{"formula": "the gas-phase dissociative electron attachment e⁻ + CF3I → CF2I + F⁻", "xc": "r2SCAN-D4//ωB97X-D3(BJ)", "remark": "not checked against measurements", "thermochemical reaction threshold ΔE(0 K) [eV]": 1.69}
{"formula": "Ga2O3 (amorphous)", "case": "O atom (neighbours Ga at 1.84 Å (which has 4 O), Ga at 1.92 Å (5 O), Ga at 1.93 Å (3 O); 2.7 Å from the defect) at an O vacancy (charge +1; the missing O was bonded to 3 Ga; nearest metals Ga at 1.9 Å, Ga at 2.3 Å, Ga at 2.5 Å, Ga at 2.7 Å and Ga at 2.9 Å)", "xc": "HSE06 on r2SCAN geometries", "remark": "a learned potential made the glass; the structure isn't a minimum in HSE06; this form is never the stable one in HSE06", "s-orbital spin population in the atom's PAW sphere [electrons]": 0.014, "p-projected spin density integrated over the atomic PAW sphere [electrons]": 0.048}
{"formula": "ordered Hf0.5Zr0.5O2", "sg": "Pc, #7", "case": "vacancy on the Zr sublattice (V_Zr), polar orthorhombic phase, Hf and Zr in alternate (001) planes, charge -3, spin 1/2, about C1 symmetry, nucleus: Zr with 7 O at 2.01 to 2.28 Å, 2.13 Å from the atom with the most spin", "xc": "r2SCAN on HSE06 geometries", "remark": "this charge is never the stable one", "quadrupolar coupling constant of ⁹¹Zr [MHz]": 28.8, "Voronoi spin population of the atom [electrons]": -0.013}
{"formula": "CH2CC(a) → CHCC(a) + H(a) on the Ru(10-15) facet", "xc": "harmonic transition-state theory on rev-vdW-DF2", "remark": "this method missed its lab check on barriers", "log₁₀ of the forward rate constant k_f (s⁻¹) at 200 °C": 5.6, "log₁₀ of the forward rate constant k_f (s⁻¹) at 300 °C": 7.0, "log₁₀ of the forward rate constant k_f (s⁻¹) at 400 °C": 8.0, "log10 of the site-normalized backward rate constant in s⁻¹ at unit coverages, 300 °C": 6.8}
{"formula": "gas-phase dissociative ionization e⁻ + ReMe4 → ReMe3⁺ + CH3 + 2 e⁻", "xc": "PBE0-D3(BJ)//ωB97X-D3(BJ)", "remark": "not checked against measurements", "thermochemical reaction threshold ΔE(0 K) [eV]": 9.08}
{"formula": "molecule of O2 occupying an interstice of the amorphous InGaZnO4 network", "case": "at a site beside a void where it rests at charge 0 as a triplet O2 molecule, with O bonded to no metal, and O bonded to Zn at 2.46 Å, Fermi level at the conduction band minimum, against O2 gas", "xc": "HISS", "remark": "a learned potential made the glass; not checked against measurements, and a related check on crystals missed; without dispersion; one site in one model", "E_form, charge state 0 [eV]": 1.26, "E_form, charge state -1 [eV]": -0.51, "E_form, charge state -2 [eV]": -1.19}
{"formula": "alpha-Al2O3", "sg": "R-3c, #167", "case": "C–C defect pair (C_O–C_Al), charge -3, atom: Al with 6 O at 1.83 to 2.29 Å and 1 C at 2.06 Å, 2.1 Å from the defect", "xc": "HSE06 ΔSCF on r2SCAN geometries", "remark": "such values missed their lab check, which had only other elements", "E_B(Al 2p) − E_B(Al 2p, perfect crystal) [eV]": -0.86}
{"formula": "zinc-blende GaAs", "sg": "F-43m, #216", "case": "C replacing Ga (C_Ga), charge -1, no free-carrier scattering, 1e20 defects/cm³", "xc": "HSE06 (partly with r2SCAN force constants) + T-matrix and Boltzmann transport", "remark": "the same calculation in r2SCAN missed its lab check on dopants that give free carriers; the defect's scattering is probably a little low; from a small supercell, whose images affect the defect strongly; the force constants are rough", "mean inverse phonon lifetime at 0.5 THz from defect-induced force-constant changes alone [ns⁻¹]": 0.12, "mean inverse phonon lifetime at 1 THz from defect-induced force-constant changes alone [ns⁻¹]": 2.6, "mean inverse phonon lifetime at 1.5 THz from defect-induced force-constant changes alone [ns⁻¹]": 23, "mean inverse phonon lifetime at 2 THz from defect-induced force-constant changes alone [ns⁻¹]": 64, "mean inverse phonon lifetime at 3 THz from defect-induced force-constant changes alone [ns⁻¹]": 23, "mean inverse phonon lifetime at 4 THz from defect-induced force-constant changes alone [ns⁻¹]": 65}